Computed values

## Nb2AuC (R-3m)
MACE-MPA-0 (machine-learned potential) results
shear modulus (Hill average): 56.62 GPa
Young's modulus (Hill average): 148.9 GPa
elastic constant C11: 221.7 GPa
elastic constant C12: 87.64 GPa
elastic constant C13: 96.28 GPa
elastic constant C33: 205.3 GPa

## brookite TiO<sub>2</sub>
GFN1-xTB (tight binding) results
remark: without LO-TO splitting
top optical phonon: 743 cm⁻¹
measured: TiO2 (rutile, P42/mnm): highest zone-centre phonon = 826 cm⁻¹ (Raman-active B2g mode)

## YAsO3 (R3m)
DFT (PBEsol) results
hole mass (harmonic mean over directions): 2.272 m_e
shear modulus (Hill average): 21.31 GPa
Young's modulus (Hill average): 58.27 GPa
highest zone-centre vibration of the computed cell: 755.8 cm⁻¹
Poisson's ratio (Hill average): 0.367
longitudinal speed of sound in a polycrystal: 4.974 km/s

## ordered GaSe<sub>0.75</sub>S<sub>0.25</sub> (P6<sub>3</sub>mc), biaxial ε<sub>∥</sub> = +1.2%, (0001) plane
DFT-LDA results
theoretical smallest direct gap: 0.609 eV

## Ge$_{2}$HfSi$_{2}$W (P4mm)
r2SCAN meta-GGA results
energy of formation: -0.18 eV per atom

## SnZnInLa (Pmmm)
PET-OMAD-S (machine-learned potential) results
remark: without LO-TO splitting
top optical phonon: 154 cm⁻¹

## Y3ScAs3S (Amm2)
DFT-LDA results
density of states within about 0.4 eV of the Fermi level: 0.252 states/eV per atom

## RhPbCl<sub>6</sub> (R-3m), cell parameters taken from BaRhCl<sub>6</sub>
DFT (PBEsol) results
mean distance to the nearest neighbour: 2.412 Å
mean distance from the Pb site to its 12 nearest neighbours: 3.310 Å